At the B2GP-PLYP-D3(BJ)//ωB97X-D3(BJ) level, the gas-phase dissociation GeHMe → GeH + CH3 (remark: not checked against measurements) shows a bond strength (BDE, 0 K) of 2.65 eV.

At the CCSD(T)//ωB97X-D3(BJ) level, the dissociation of GeCl2Br into GeClBr and Cl in the gas phase (remark: not checked against measurements) shows a bond strength (BDE, 0 K) of 1.93 eV.

At the CCSD(T)//ωB97X-D3(BJ) level, the gas-phase dissociation AlMe2(nPr) → AlMe(nPr) + CH3 (remark: not checked against measurements) shows a bond strength (BDE, 0 K) of 3.55 eV.

According to PBE0-D3(BJ)//ωB97X-D3(BJ), the gas-phase dissociation SiMe(NMe2)2 → SiMe(NMe2) + NMe2 (remark: not checked against measurements) has a bond strength (BDE, 0 K) of 2.27 eV.